Q: What does r²SCAN+rVV10 give for initially bare Si-Co-Si-trilayer-terminated CoSi2(111) after adsorption of 0.9 S per nm² (1.10 nm^2 surface supercell) (remark: from a provisional projection)?
A: The mean S-Co ICOHP (added S bonded to 1 Co and 1 Si) is -1.97 eV, the mean S-Co bond order ICOBI (added S bonded to 1 Co and 1 Si) is 0.36, the mean S-Si ICOHP (added S bonded to 1 Co and 1 Si) is -7.37 eV and the mean S-Si bond order ICOBI (added S bonded to 1 Co and 1 Si) is 1.03.